DFT results

Q: What does rev-vdW-DF2//r2SCAN+rVV10 give for the reaction Ga-O-H* + LaCp3 → Ga-O-La(C5H5)2* + CpH (next cycle's ligand exchange; following O-H* + GaMe3 → O-GaMe2* + CH4 and then O-GaMe2* + H2O → O-GaMe(OH)* + CH4 and then O-GaMe(OH)* + H2O → O-Ga(OH)2* + CH4; the grafted Ga is bonded to one O and one OH of the surface) on α-cristobalite SiO2(101) surface with 4.9 single silanol groups/nm² (1.63 nm² surface cell) (remark: not checked against measurements; the reference surface relaxed to a lower form; the starting fragment isn't quite the equation's)?
A: The adsorption energy E_ads of the reactant (negative = exothermic) is -1.33 eV, the reaction energy after byproduct desorption, relative to the separated reactants is -0.72 eV, the reaction energy from isolated reactants to adsorbed products (before desorption) is -1.52 eV and the gaseous product desorption energy is 0.80 eV.